Computed values

crystal & space group & system & method & remark & result \\
\hline
AlSiO$_{3}$ & P$\bar{3}$1m & +2% strain along [1$\bar{1}$00], no Poisson relaxation & PBEsol & - & hole effective mass (harmonic mean over directions) 0.806 m0; strain energy 4.646 meV atom⁻¹; uniaxial stress σ (positive in tension) 6.749 GPa \\
LiCuS & Cmcm & - & BLYP & - & hole effective mass (harmonic mean over directions) 0.345 m0 \\
rubidium tellurate & I4/mmm & - & LMBJ & doubtful & hole effective mass (harmonic mean over directions) 3.372 m0 \\
ScB$_{2}$N$_{3}$ & P6$_{3}$/m & - & rVV10 & - & hole effective mass (harmonic mean over directions) 1.186 m0 \\
Lu$_{2}$S$_{2}$Te & Immm & - & PBEsol & - & hole effective mass (harmonic mean over directions) 0.292 m0 \\
Cu$_{2}$MoSe$_{4}$ & I$\bar{4}$2m & - & r²SCAN & - & hole effective mass (harmonic mean over directions) 0.734 m0 \\
CFN & Pmmn & external pressure of 1.5 GPa & r2SCAN+D3(BJ) & - & hole effective mass (harmonic mean over directions) 1.742 m0 \\
C$_{8}$H$_{6}$I$_{4}$ & P$\bar{1}$ & external pressure of 1.5 GPa & LDA & - & hole effective mass (harmonic mean over directions) 0.942 m0 \\
HfTiNi2Si2 & R3m & -0.5% biaxial strain in the (0001) plane & r²SCAN & - & hole effective mass (harmonic mean over directions) 0.809 m0; strain energy 0.900 meV atom⁻¹; mean in-plane stress σ$_{∥}$ (positive = tensile) -1.708 GPa \\
Sr$_{9}$Te$_{2}$SeC$_{9}$ & P$\bar{6}$2m & - & rSCAN & - & hole effective mass (harmonic mean over directions) 0.662 m0 \\
FePSe & P21/c & +1.5% uniaxial strain along [001] & r²SCAN & doubtful: the gap is so narrow that the bands may be inverted & hole effective mass (harmonic mean over directions) 1.070 m0 \\
AgHgSI & Pmma & - & r²SCAN & - & hole effective mass (harmonic mean over directions) 1.276 m0 \\
AlGa3O6 & R3 & - & r²SCAN & - & hole effective mass (harmonic mean over directions) 1.458 m0 \\
chalcopyrite cadmium silicon arsenide & - & -0.75% biaxial strain parallel to (100) & PBEsol & - & hole effective mass (harmonic mean over directions) 0.108 m0; strain energy 0.868 meV atom⁻¹; mean in-plane stress σ$_{∥}$ (positive = tensile) -0.714 GPa \\
Zn$_{2}$KBO$_{3}$F$_{2}$ & R32 & - & PBEsol & - & hole effective mass (harmonic mean over directions) 2.003 m0; Hill shear modulus 13.29 GPa; isotropic Young's modulus in the Voigt–Reuss–Hill (VRH) scheme 33.37 GPa; elastic stiffness coefficient c$_{11}$ 100.6 GPa; elastic stiffness coefficient c$_{12}$ 50.63 GPa \\
RbAu$_{2}$PSe$_{4}$ & I222 & (001) biaxial strain, ε$_{∥}$ = +2.25%, ε$_{⊥}$ = 0 & MVS & - & hole effective mass (harmonic mean over directions) 0.747 m0 \\
carbon diselenide & P4$_{2}$/mnm & strained +2.25% in shear between [110] and [001] & HSEsol & doubtful & hole effective mass (harmonic mean over directions) 0.911 m0 \\
NaLa$_{2}$TlTe$_{4}$ & P2/m & - & vdW-DF-cx & - & hole effective mass (harmonic mean over directions) 0.324 m0 \\
Mg5BeSSe5 & R3 & - & vdW-DF3-opt2 & - & hole effective mass (harmonic mean over directions) 0.599 m0 \\
SrCu$_{2}$SiS$_{4}$ & P$\bar{4}$2c & external pressure of 6 GPa & PBEsol & - & hole effective mass (harmonic mean over directions) 1.185 m0 \\
Ca4SnTe5 & I4/mmm & - & PBEsol & - & hole effective mass (harmonic mean over directions) 0.097 m0 \\
PbMg$_{2}$Se$_{2}$Te & Immm & +2.25% strain along [001], no Poisson relaxation & PBEsol & - & hole effective mass (harmonic mean over directions) 0.133 m0; strain energy 3.953 meV atom⁻¹; uniaxial stress σ (positive in tension) 2.200 GPa \\
MgSn$_{3}$O$_{4}$ & I4mm & - & r2SCAN+rVV10 & - & hole effective mass (harmonic mean over directions) 0.918 m0 \\
LiGe$_{2}$P$_{3}$ & Cc & - & PBEsol & - & hole effective mass (harmonic mean over directions) 0.246 m0 \\
LiH$_{3}$O$_{2}$ & C2/m & -1.5% biaxial strain parallel to (001) & r2SCAN+D4 & - & hole effective mass (harmonic mean over directions) 3.264 m0 \\
InAlPAs & P3m1 & +1.5% [1$\bar{1}$00] uniaxial strain & r²SCAN & - & hole effective mass (harmonic mean over directions) 0.237 m0; strain energy 1.706 meV atom⁻¹; uniaxial stress σ (positive in tension) 1.523 GPa \\
CsAgS3 & C2/c & - & PBEsol & - & hole effective mass (harmonic mean over directions) 1.314 m0 \\
Cd2AlIn3Se8 & R-3m & - & r²SCAN & - & hole effective mass (harmonic mean over directions) 0.920 m0 \\
LaNa$_{2}$BiS$_{4}$ & P$\bar{1}$ & -2% [001] uniaxial strain & PBEsol & - & hole effective mass (harmonic mean over directions) 0.965 m0; strain energy 2.024 meV atom⁻¹; uniaxial stress σ (positive in tension) -1.294 GPa \\
calcium selenide & R$\bar{3}$m & - & LAK & doubtful & hole effective mass (harmonic mean over directions) 1.301 m0 \\
NiTa$_{2}$Cl$_{12}$ & P$\bar{1}$ & -2.4% [100] uniaxial strain & rVV10 & doubtful & hole effective mass (harmonic mean over directions) 3.701 m0 \\
MgSc2HfO6 & R-3 & - & r²SCAN & - & hole effective mass (harmonic mean over directions) 2.933 m0; Hill shear modulus 78.01 GPa; isotropic Young's modulus in the Voigt–Reuss–Hill (VRH) scheme 195.0 GPa; elastic stiffness coefficient c$_{11}$ 361.6 GPa; elastic stiffness coefficient c$_{12}$ 124.8 GPa \\